Calculated properties

Formula	Space group	Case	Theory	Remark	Result
c-In2O3	-	H_i-N_O, spin magnetic moments of 1 and 0 μB in charge states +3 and +2, respectively, metastable in charge state +2	DFT (r2SCAN)	it has rearranged away from the named sites; one charge is never the lowest (negative U); the pair isn't bound at some charges; the host also self-traps holes; such barriers missed their lab check, and real ones can be far lower	ΔEb for hole capture, q = +2 (classical, from potential energy curves along the configuration coordinate) 0.09 eV; hole capture barrier from Marcus theory (initial charge state +2) 0.08 eV
O vacancy in amorphous In–Zn–O with a cation ratio In:Zn of 5:1	-	average of 3 sites, O surrounded by 1 In + 2 Zn	hybrid DFT (HSE06)	a learned potential made the glass; not checked against measurements	lowest single-hop barrier, charge +2, vacancy moving 0.47 eV
stack of 6 MoS2 monolayers in AbA BcB AbA CaC AbA BcB order	-	site order: bottom to top, uppercase = anion	DFT (LDA)	not checked against measurements; the LDA lacks long-range dispersion	interlayer binding energy per interface 12.56 meV/Å²
gaseous Mo(CF3)Cl5	-	name: pentachloro(trifluoromethyl)molybdenum	G0W0@ωB97X-D3(BJ)//ωB97X-D3(BJ)	not checked against measurements	binding energy of the occupied level numbered 13 from the HOMO, degenerate sets counted once 15.3 eV; binding energy of the occupied level numbered 14 from the HOMO, degenerate sets counted once 15.6 eV; binding energy of the occupied level numbered 15 from the HOMO, degenerate sets counted once 16.4 eV; binding energy of the occupied level numbered 16 from the HOMO, degenerate sets counted once 17.3 eV; binding energy of the occupied level numbered 17 from the HOMO, degenerate sets counted once 19.7 eV; binding energy of the occupied level numbered 18 from the HOMO, degenerate sets counted once 20.7 eV
C-type Y2O3	-	N_O-Ge_Y, charge -1, spin 1/2, on the Y site with 6 O at a mean 2.28 Å, about C1 symmetry, nucleus: Ge with 1 N at 1.82 Å and 2 O at 1.91 to 1.95 Å, part of the defect and with the most spin	r²SCAN on HSE06 geometries	this charge is never the stable one	e²qQ/h of ⁷³Ge 62.2 MHz; spin-up minus spin-down electron count in the atom's Voronoi cell 0.457 electrons
Zr-O bond breaking by aqueous HF/H3O⁺ etchant in the Zr(OSiH3)2(OH)-OSiH3 cluster model of Zr silicate	-	reactants plus 3 explicit H2O, preformed etchant complex conc. 1 M, incoming group attaches to the metal first	PBE0-D3(BJ)/SMD//B3LYP-D4	this method missed its lab check; the metal has fewer neighbors than in many solids, so may react far more easily than its film; the metal may hold too few waters; ωB97M-V's barriers on metals are below measured ones; forms with a further bridge, which can be much lower, were left out	Gibbs free energy barrier at 25 °C (largest rise from the reactants or any preceding minimum) 38.9 kJ/mol; base-10 logarithm of the per-bond Eyring rate in s⁻¹ at 25 °C and a pre-associated etchant concentration of 1 mol L⁻¹ 6.0
zircon-type HfSiO4	-	He_i defect, in the lowest-lying minimum on its diffusion path	DFT-PBEsol	not checked against measurements	relaxation volume in charge state 0 2.2 Å3
YAG (Y3Al5O12)	Ia-3d	Fe on Y's site, with the pure elements as reservoirs	rev-vdW-DF2 with HSE06 band edges	not checked against measurements	defect formation energy with EF halfway between the VBM and CBM 7.54 eV; ground-state defect charge for EF − EV = Eg/2 0.00 e